First-principles data

DFT (r2SCAN) predicts that LiHo3Ge2O8F2 (C2/c) has an elastic stiffness C46 of -6.5 GPa.
r²SCAN+rVV10 gives Cs2CuBr4 (Pnma) a calculated smallest direct gap of 0.55 eV.
DFT (r2SCAN) predicts that Rh2Sn3S3 (R-3) has a splitting of the top two valence bands of 0.86 eV.
DFT (r2SCAN) gives Pt2ZrGe (Cmcm) an average volume per atom of 16.8 Å³/atom.
DFT (r2SCAN) gives AgAuTe (F-43m) a calculated electronic band gap Eg with SOC included of 0.00 eV.
DFT (r2SCAN) predicts that MnNi2Al5 (I4/mmm) has an ε″ (interband, 0.5 eV) of 20, an ε″ (interband, 0.75 eV) of 23, an ε″ (interband, 1 eV) of 34, an ε″ (interband, 1.25 eV) of 33, an ε″ (interband, 1.5 eV) of 30 and an ε″ (interband, 2 eV) of 24.
DFT (r2SCAN) predicts that AcRhPuO6 (P312) has a 300 K effective density of valence-band states NV of 2.8e+20 per cm³, a splitting between the top valence band and the next same-spin band of 0.12 eV and an energy separation between the spin-up and spin-down valence-band maxima of 0.24 eV.
DFT (r2SCAN) predicts that dolomite-type BaTi(BO3)2 has a mean atoms-in-molecules (AIM) charge on Ba of 1.69 e, a mean atoms-in-molecules (AIM) charge on Ti of 2.44 e, a mean atoms-in-molecules (AIM) charge on B of 2.41 e and a mean atoms-in-molecules (AIM) charge on O of -1.49 e.